monoclinic AgTlSiP2 in C2/m, #12 by DFT (r2SCAN) -> magnetic moment per atom 0.00 Bohr magnetons per atom
orthorhombic Ba4Cu2Sc2O9 in Fmmm, #69 by r2SCAN+U -> magnetic moment per atom 0.00 Bohr magnetons per atom
AuPS4 in P-1 by rev-vdW-DF2 -> magnetic moment per atom 0.00 Bohr magnetons per atom
monoclinic CuTeCl5 in C2, #5 by r2SCAN+U+rVV10 -> magnetic moment per atom 0.00 Bohr magnetons per atom
orthorhombic Sr2HfSe4 in Pbam, #55 by r2SCAN+rVV10 -> magnetic moment per atom 0.00 Bohr magnetons per atom
trigonal Y4SbTe3 in P-3m1, #164 by DFT (r2SCAN) -> magnetic moment per atom 0.00 Bohr magnetons per atom
trigonal SrAlSn in P3m1, #156 by DFT (r2SCAN) -> magnetic moment per atom 0.00 Bohr magnetons per atom
orthorhombic TiV2Si in Ama2, #40 by DFT (r2SCAN) -> magnetic moment per atom 0.00 Bohr magnetons per atom
tetragonal Al17P6 in P-4m2, #115 by DFT (r2SCAN) -> magnetic moment per atom 0.00 Bohr magnetons per atom
tetragonal ZnS in P42/mnm, #136 by HSEsol -> magnetic moment per atom 0.00 Bohr magnetons per atom
orthorhombic CdInGaSnP4 in P222, #16 by r2SCAN+rVV10 -> magnetic moment per atom 0.00 Bohr magnetons per atom
rhombohedral NaAgIn2Se2S2 in R-3m, #166 by DFT (r2SCAN) -> magnetic moment per atom 0.00 Bohr magnetons per atom
rhombohedral Na2Li2SrBi2 in R-3m, #166 by HSE06+D3 -> magnetic moment per atom 0.00 Bohr magnetons per atom
orthorhombic K2Co4AsTe3 in Amm2, #38 by DFT (r2SCAN) -> magnetic moment per atom 0.00 Bohr magnetons per atom
tetragonal Pt2PI in P-4m2, #115 by DFT (r2SCAN) -> magnetic moment per atom 0.00 Bohr magnetons per atom
tetragonal RaLa2Al2O7 in I4/mmm, #139 by hybrid DFT (HSE06) -> magnetic moment per atom 0.00 Bohr magnetons per atom
trigonal LiMg2Be8AlN8 in P312, #149 by hybrid DFT (HSE06) -> magnetic moment per atom 0.00 Bohr magnetons per atom
rhombohedral LaSn3As4 in R-3m, #166 by DFT (r2SCAN) -> magnetic moment per atom 0.00 Bohr magnetons per atom
orthorhombic YGaN2 in Fdd2, #43 by DFT (r2SCAN) -> magnetic moment per atom 0.00 Bohr magnetons per atom
tetragonal Ba3Sc2O6 in I4/mmm, #139 by DFT (r2SCAN) -> magnetic moment per atom 0.00 Bohr magnetons per atom
orthorhombic HfSnGeS4 in Pnma, #62 by r2SCAN+rVV10 -> magnetic moment per atom 0.00 Bohr magnetons per atom
V5P9 in Cm by DFT (r2SCAN) -> magnetic moment per atom 0.00 Bohr magnetons per atom
monoclinic Cd4SbPBr2 in Pc, #7 by r2SCAN+rVV10 -> magnetic moment per atom 0.00 Bohr magnetons per atom
orthorhombic K5O in Cmcm, #63 by DFT (r2SCAN) -> magnetic moment per atom 0.00 Bohr magnetons per atom
cubic MnFeCo2 in Fm-3m, #225 by DFT (r2SCAN) -> magnetic moment per atom 2.27 Bohr magnetons per atom
Ba3Nb6Si4O26 in P-62m by DFT (r2SCAN) -> magnetic moment per atom 0.00 Bohr magnetons per atom
orthorhombic Zr3Sn5O16 in Cmmm, #65 by DFT (r2SCAN) -> magnetic moment per atom 0.00 Bohr magnetons per atom
rutile-type ZrO2 by hybrid DFT (HSE06) -> magnetic moment per atom 0.00 Bohr magnetons per atom
rhombohedral Sr2Cu3Zn8Al6 in R-3m, #166 by DFT (PBEsol) -> magnetic moment per atom 0.00 Bohr magnetons per atom
monoclinic ZnGeCl4 in P21/c, #14 by hybrid DFT (HSE06) -> magnetic moment per atom 0.00 Bohr magnetons per atom
orthorhombic MoIr3BeSi2 in Pnma, #62 by DFT (PBEsol) -> magnetic moment per atom 0.00 Bohr magnetons per atom
Zn2SnSiAs4 in I-4 by DFT (r2SCAN) -> magnetic moment per atom 0.00 Bohr magnetons per atom